{"formula": "rhombohedral Y7IrBr12", "sg": "R-3", "xc": "r2SCAN+rVV10", "average Y Bader charge [e]": 1.81, "average Ir Bader charge [e]": -3.49, "average Br Bader charge [e]": -0.77}
{"formula": "Sc6Bi3Sb2Te", "sg": "C2/m", "xc": "r2SCAN+rVV10", "average Sc Bader charge [e]": 1.56, "average Bi Bader charge [e]": -1.54, "average Sb Bader charge [e]": -1.67, "average Te Bader charge [e]": -1.39}
{"formula": "monoclinic CaLaGa3O7", "sg": "P2_1", "xc": "r²SCAN", "average Ca Bader charge [e]": 1.65, "average La Bader charge [e]": 2.24, "average Ga Bader charge [e]": 1.89, "average O Bader charge [e]": -1.36}
{"formula": "tetragonal Mg14ZnVO16", "sg": "P4/mmm", "xc": "r2SCAN+U", "average Mg Bader charge [e]": 1.74, "average Zn Bader charge [e]": 1.30, "average V Bader charge [e]": 1.45, "average O Bader charge [e]": -1.70}
{"formula": "Hg3O2(SO4)", "sg": "P3121", "xc": "r2SCAN+rVV10", "average Hg Bader charge [e]": 1.13, "average S Bader charge [e]": 4.04, "average O Bader charge [e]": -1.24}
{"formula": "IrAuSn2", "sg": "P-3m1", "xc": "r²SCAN", "average Ir Bader charge [e]": -1.01, "average Au Bader charge [e]": -0.65, "average Sn Bader charge [e]": 0.83}
{"formula": "verbeekite (PdSe2)", "xc": "r²SCAN", "average Pd Bader charge [e]": 0.21, "average Se Bader charge [e]": -0.10}
{"formula": "Mg3WRh4", "sg": "P4/mmm", "xc": "r²SCAN", "average Mg Bader charge [e]": 1.58, "average W Bader charge [e]": 0.84, "average Rh Bader charge [e]": -1.40}
{"formula": "orthorhombic CuPt2Te4", "sg": "Cmmm", "xc": "r2SCAN+rVV10", "average Cu Bader charge [e]": 0.19, "average Pt Bader charge [e]": -0.39, "average Te Bader charge [e]": 0.15}
{"formula": "tetragonal ScMnRu2", "sg": "P4/mmm", "xc": "r²SCAN", "average Sc Bader charge [e]": 1.49, "average Mn Bader charge [e]": 0.57, "average Ru Bader charge [e]": -1.03}
{"formula": "Pd2Pt5Sb", "sg": "Pbam", "xc": "r²SCAN", "average Pd Bader charge [e]": 0.05, "average Pt Bader charge [e]": -0.22, "average Sb Bader charge [e]": 0.99}
{"formula": "Ta3V2W3", "sg": "Immm", "xc": "r²SCAN", "average Ta Bader charge [e]": 0.54, "average V Bader charge [e]": 0.51, "average W Bader charge [e]": -0.88}
{"formula": "K2TeOF4", "sg": "Cmcm", "xc": "r²SCAN", "average K Bader charge [e]": 0.91, "average Te Bader charge [e]": 2.54, "average O Bader charge [e]": -1.21, "average F Bader charge [e]": -0.79}
{"formula": "RbBaGaTe3", "sg": "Cmcm", "xc": "r2SCAN+rVV10", "average Rb Bader charge [e]": 0.80, "average Ba Bader charge [e]": 1.41, "average Ga Bader charge [e]": 0.62, "average Te Bader charge [e]": -0.94}
{"formula": "rhombohedral TlInICl", "sg": "R3m", "xc": "r2SCAN+rVV10", "average Tl Bader charge [e]": 0.65, "average In Bader charge [e]": 0.71, "average I Bader charge [e]": -0.60, "average Cl Bader charge [e]": -0.75}
{"formula": "Ba4PtCu3", "sg": "Pmm2", "xc": "r²SCAN", "average Ba Bader charge [e]": 1.06, "average Pt Bader charge [e]": -1.55, "average Cu Bader charge [e]": -0.90}
{"formula": "TlPbPS4", "sg": "Pnma", "xc": "r2SCAN+rVV10", "average Tl Bader charge [e]": 0.68, "average Pb Bader charge [e]": 1.16, "average P Bader charge [e]": 1.58, "average S Bader charge [e]": -0.85}
{"formula": "tetragonal LaAgZnF6", "sg": "P4_2nm", "xc": "r²SCAN", "average Ag Bader charge [e]": 0.79, "average La Bader charge [e]": 2.36, "average Zn Bader charge [e]": 1.53, "average F Bader charge [e]": -0.78}
{"formula": "monoclinic PCl5", "sg": "C2/m", "xc": "r2SCAN+rVV10", "average P Bader charge [e]": 2.63, "average Cl Bader charge [e]": -0.53}
{"formula": "tetragonal Cu2PdGe", "sg": "I-4m2", "xc": "r²SCAN", "average Cu Bader charge [e]": 0.15, "average Pd Bader charge [e]": -0.42, "average Ge Bader charge [e]": 0.12}
{"formula": "La5Sn4", "sg": "C2/m", "xc": "r²SCAN", "average La Bader charge [e]": 1.21, "average Sn Bader charge [e]": -1.51}
{"formula": "orthorhombic La4SiBiN", "sg": "Cmcm", "xc": "r2SCAN+rVV10", "average La Bader charge [e]": 1.39, "average Si Bader charge [e]": -2.05, "average Bi Bader charge [e]": -1.76, "average N Bader charge [e]": -1.77}
{"formula": "monoclinic Pd8SiTe2", "sg": "C2/m", "xc": "r²SCAN", "average Pd Bader charge [e]": -0.18, "average Si Bader charge [e]": 0.87, "average Te Bader charge [e]": 0.28}
{"formula": "PdIn8Sn2", "sg": "C2/m", "xc": "r²SCAN", "average Pd Bader charge [e]": -0.79, "average In Bader charge [e]": 0.17, "average Sn Bader charge [e]": -0.30}
{"formula": "hexagonal PuNiAs", "sg": "P6_3/mmc", "xc": "r²SCAN", "average Pu Bader charge [e]": 1.43, "average Ni Bader charge [e]": -0.37, "average As Bader charge [e]": -1.06}
{"formula": "tetragonal Ti3RhP2", "sg": "P-4m2", "xc": "r²SCAN", "average Ti Bader charge [e]": 1.37, "average Rh Bader charge [e]": -0.90, "average P Bader charge [e]": -1.60}
{"formula": "Ac2PH2I", "sg": "P-3m1", "xc": "r²SCAN", "average Ac Bader charge [e]": 1.94, "average P Bader charge [e]": -1.77, "average H Bader charge [e]": -0.69, "average I Bader charge [e]": -0.74}
{"formula": "monoclinic C19H16BrP", "sg": "P2_1", "xc": "r2SCAN+rVV10", "average C Bader charge [e]": -0.09, "average H Bader charge [e]": 0.01, "average P Bader charge [e]": 1.56, "average Br Bader charge [e]": -0.11}
{"formula": "orthorhombic Ca5VN5", "sg": "Pbcm", "xc": "r²SCAN", "average Ca Bader charge [e]": 1.43, "average V Bader charge [e]": 1.87, "average N Bader charge [e]": -1.81}
{"formula": "monoclinic Li6Mn5O10", "sg": "Cm", "xc": "r2SCAN+U", "average Li Bader charge [e]": 0.89, "average Mn Bader charge [e]": 1.71, "average O Bader charge [e]": -1.39}
{"formula": "orthorhombic La3ZnGe3", "sg": "Imm2", "xc": "r²SCAN", "average La Bader charge [e]": 1.30, "average Zn Bader charge [e]": -0.41, "average Ge Bader charge [e]": -1.16}
{"formula": "hexagonal LaAu2Al3", "sg": "P6/mmm", "xc": "r²SCAN", "average La Bader charge [e]": 1.53, "average Au Bader charge [e]": -2.28, "average Al Bader charge [e]": 1.01}